Computed values

| Formula | Method | Al-C distance in the transition state (breaking bond) [Å] | Magnitude of the transition state's imaginary frequency (rigid slab) [cm-1] | Net Bader charge on the adsorbate in the transition state [e] | Zero-point correction to the forward barrier [eV] |
|---|---|---|---|---|---|
| reaction Al(CH3CH(CH2)CH3)(CH2CHCH2)* → Al(CH3CH(CH2)CH3)* + CH2CHCH2* on Al/Ir-terminated IrAl(110) | rev-vdW-DF2 | 3.00 | 116 | 0.53 | -0.01 |